LDA+U, by the generalised Bloch theorem run on Ca4NiO5 (Pmma) finished: spin-spiral stabilisation energy relative to the most stable collinear order (generalised Bloch theorem) = 0.6 meV per magnetic atom
LDA, by the generalised Bloch theorem run on Pd2MnGa (I4/mmm) finished: spin-spiral stabilisation energy relative to the most stable collinear order (generalised Bloch theorem) = 6.0 meV per magnetic atom, spin-spiral period from the generalized Bloch theorem = 28 Å